1. TiAu₂ [P4/nmm, #129]: DFT-PBEsol electron-phonon resistivity at 300 K 15 uOhm cm
2. NbW₃Si₈ [Pmmm, #47]: DFT-PBEsol electron-phonon resistivity at 300 K 22 uOhm cm
3. gold (Au) [Fm3̄m, #225], uniaxial strain ∥ [001]: -3%: DFT-r2SCAN (remark: doubtful: the k-mesh, or the interpolation on it, may be too coarse) electron-phonon resistivity at 300 K 3 uOhm cm; vs observed: unstrained Au (fcc, Fm-3m): resistivity 2.2 μΩ cm (293 K)
4. Li2RhGa [F-43m]: DFT-PBEsol electron-phonon resistivity at 300 K 8 uOhm cm
5. Ta3W2Mo [Cmm2]: DFT-PBEsol electron-phonon resistivity at 300 K 8 uOhm cm
6. Ti₃Zr [P6̄m2, #187]: DFT-PBEsol (remark: doubtful) electron-phonon resistivity at 300 K 89 uOhm cm
7. ScHfIr2 [P4/mmm]: DFT-PBEsol electron-phonon resistivity at 300 K 13 uOhm cm
8. PtSnSb [Pmn2₁, #31]: DFT-r2SCAN electron-phonon resistivity at 300 K 19 uOhm cm
9. ScTi₂N₃ [P3̄m1, #164]: DFT-PBEsol electron-phonon resistivity at 300 K 21 uOhm cm
10. Zr₂AuAg [Pmm2, #25], cell parameters taken from Zr₂AuZn: DFT-r2SCAN electron-phonon resistivity at 300 K 51 uOhm cm
11. W3NbC4 [Cmm2]: DFT-r2SCAN electron-phonon resistivity at 300 K 18 uOhm cm
12. ZrNi₂Si₂ [I4/mmm, #139], ε = +1.5% along [001], all other strain components zero: DFT-r2SCAN electron-phonon resistivity at 300 K 13 uOhm cm